Task: estimate the DFT-PBE result for Ti2Ni2GeSi3 in Pm (+1% biaxial strain in the (001) plane).
Answer: DOS near EF (about ±0.2 eV) 0.639 states/eV per atom, strain energy 1.694 meV/atom and mean biaxial stress (tension positive) 1.902 GPa

Task: estimate the DFT-r2SCAN result for tetragonal Cs2AgAsCl6 in P4/mmm, no. 123 (at 6 GPa) (remark: doubtful).
Answer: DOS near EF (about ±0.2 eV) 0.116 states/eV per atom

Q: What does DFT-r2SCAN give for rutile tungsten dioxide (remark: doubtful)?
A: The DOS near EF (about ±0.2 eV) is 0.272 states/eV per atom.

Task: estimate the DFT-PBEsol result for tetragonal TiPdGe in P4/nmm, no. 129.
Answer: DOS near EF (about ±0.2 eV) 0.796 states/eV per atom